DFT results

HSE gives triclinic Ba$_2$Pd$_4$S$_7$Sb (space group P1) (dopants far apart) (remark: doubtful: the moment doesn't fit the electron count, so bands are partly filled on this k-mesh) a computed energy gap between occupied and unoccupied states of 0.000 eV, a total magnetization of the cell of 1 Bohr magnetons and a highest spin moment of any atom of 0.376 Bohr magnetons. HSE gives MnP-type RhSb(001) (t$_{film}$ = 6.3 Å) (remark: doubtful) a workfunction of 4.66 eV. vdW-DF3-opt2 predicts that Ge2Si (space group P2/m) has a computed minimum direct band gap of 0.412 eV. r²SCAN predicts that a neutral In interstitial in PdNiIn4 (space group Fmmm) (24-atom cell) has a largest host-atom relaxation distance of 2.292 Å. GGA-PBEsol predicts that a (11-20) film of GeMoRu (slab thickness of about 8 Å, surface indexed in the ordered cell) has a lattice parameter a of 2.790 Å, a unit-cell edge length b of 7.295 Å, an average nearest-neighbor distance of 2.498 Å and a thickness between the outermost atoms of 6.774 Å. r2SCAN+D3(BJ) predicts that orthorhombic AlTi$_4$(100) (space group Imma) (t$_{film}$ = 4.4 Å) has a workfunction of 4.23 eV. HSE predicts that monoclinic Al$_2$As$_4$Ga$_3$P(010) (space group Cm) (t$_{film}$ = 4.0 Å) has an ionization potential of 5.95 eV. BEEF-vdW predicts that a substitutional Pt impurity at the Co site in monoclinic Al$_3$CoTi$_4$ (space group Cm) (1-in-5 replacement) (remark: doubtful: it includes the strain energy of another functional's geometry) has an energy of substitution of -1.21 eV. r²SCAN predicts that Ti3Pt2NiSi3 (space group Imm2) has an effective mass of electrons of 1.52 mₑ. GGA-PBEsol gives a neutral C vacancy (next to 3 Hf and 3 Ta) in HfTa3C2As2 (space group P3m1) (32-atom cell) an electronic density of states near the Fermi level (within about 0.4 eV) of 0.333 states/eV per atom. r²SCAN predicts that hexagonal BaNi$_2$O$_6$Sr (space group P-6m2) has a cell volume per atom of 12.6 Å³ per atom. GGA-PBEsol predicts that orthorhombic NiSiV(100) (space group Pnma) (t$_{film}$ = 11.8 Å) (remark: doubtful: the cells may be in different spin or electronic states, so their differences needn't come from the stated change) has a specific surface energy of 3.28 J/m². GGA-PBEsol predicts that rhombohedral Sc$_4$SiZn$_3$(10-10) (space group R-3m) (t$_{film}$ = 5.4 Å) has a computed VBM–CBM gap of 0.00 eV. GGA-PBEsol predicts that the (001) surface of VPtB (space group Cmcm) (4.4 Å film) has an electronic density of states near the Fermi level (within about 0.2 eV) of 0.865 states/eV per atom. optB88-vdW predicts that orthorhombic BGaMn(110) (space group Cmmm) (t$_{film}$ = 11.1 Å) has a magnetic moment of 0.29 μ_B/atom. HSE gives orthorhombic Al$_2$GdZn$_2$ (space group Fmmm) a cell volume per atom of 18.8 Å³ per atom. LAK gives a substitutional As impurity at the O site (site 3 of 4) in mullite-type Al$_4$Bi$_2$O$_9$ (1-in-18 replacement) a total magnetization of the cell of 1 Bohr magnetons and a highest spin moment of any atom of 0.383 Bohr magnetons. HSE gives cubic IrPTe(001) (space group P2$_1$3) (t$_{film}$ = 12.0 Å) a computed minimum direct band gap of 0.869 eV. GGA-PBEsol predicts that Al substituting for Ga in Ta4GaTe4Se4 (space group F-43m) (1 in 4) has an electronic density of states near the Fermi level (within about 0.4 eV) of 0.582 states/eV per atom. optPBE-vdW predicts that Cu3ScIn2O6 (space group C2/m) has a Debye temperature from elastic constants of 358.1 K. TM predicts that tetragonal Cu$_2$PdSiTe$_4$ (space group I-42m) has an electronic density of states near the Fermi level (within about 0.4 eV) of 0.540 states/eV per atom. r²SCAN gives tetragonal Fe$_4$Ni$_4$Pt$_5$(101) (space group I4/m) (t$_{film}$ = 10.3 Å) a workfunction of 4.70 eV. PET-OMat-S (machine-learned potential) predicts that a substitutional Zr impurity at the W site (site 3 of 3) in monoclinic AlTa$_6$W$_5$ (space group C2/m) (1-in-10 replacement) has an energy of substitution of 0.88 eV. MVS gives a substitutional Zr impurity at the Y site (site 1 of 2) in rhombohedral LaLuO$_6$Y$_2$ (space group R3) (1-in-6 replacement) a total magnetization of the cell of 1.017 Bohr magnetons and a highest spin moment of any atom of 0.281 Bohr magnetons. WC predicts that orthorhombic Br$_3$KSr(110) (space group Cmcm) (t$_{film}$ = 12.6 Å) has an electron affinity χ of 2.48 eV. LDA predicts that monoclinic BiMoTi$_4$(010) (space group C2/m) (t$_{film}$ = 5.1 Å) has an electronic density of states near the Fermi level (within about 0.2 eV) of 1.301 states/eV per atom. r²SCAN gives a neutral Ti vacancy (site 2 of 3) in rhombohedral Se$_3$Ti$_2$ (space group R-3) (30-atom simulation cell) a mean outward displacement of first-shell atoms from the defect site of 0.008 Å and a largest host-atom relaxation distance of 0.118 Å. r²SCAN predicts that cubic Mo$_2$NbW(110) (space group F-43m) (t$_{film}$ = 9.0 Å) (remark: doubtful) has an electronic density of states near the Fermi level (within about 0.2 eV) of 0.686 states/eV per atom. vdW-DF-cx predicts that full-Heusler Co$_2$GaMn(110) (t$_{film}$ = 4.0 Å) has a magnetic moment of 1.26 μ_B/atom. BEEF-vdW gives a substitutional Ba impurity at the La site in monoclinic LaP$_2$Sb (space group Cm) (1-in-9 replacement) (remark: doubtful: it includes the strain energy of another functional's geometry) an energy of substitution of 1.59 eV. HSE gives the (110) surface of Sc4TiIr5 (space group P4/mmm) (8.7 Å film) (remark: doubtful: it includes the strain energy of another functional's geometry) a specific surface energy of 2.16 J/m². HSE gives orthorhombic O$_8$SiTi$_2$Zr(100) (space group Cmmm) (t$_{film}$ = 9.5 Å) an electron affinity χ of 4.79 eV.